First-principles data

Within r²SCAN, the orthorhombic Ag5 Ca2 (1 0 1) surface (Ibam) is found to have a surface energy of 0.74 J/m².